formula; system; method; remark; binding energy of the Mo 3d5/2 photoemission line (zero at the Fermi level, calibrated using one measured line) [eV]; Mo 3d5/2 binding energy shift relative to the substrate peak [eV]
adsorbate-free Mo(110); "surface Mo atom (bonded to 10 Mo, and to N of the adsorbate; 0.2 Å above the adsorbate-free surface's top heavy atom; one of 3 alike) beside intact adsorbed Zr(NEtMe)4, θ = 0.65 nm⁻²"; PBEsol ΔSCF on r2SCAN+rVV10 geometries; its lab check passed, but had no case like this; 227.77; -0.12